Computed values

Q: What does r²SCAN give for KMoO2(AsO4) (Pnma)?
A: The c_V(298 K) is 0.541 J/g·K.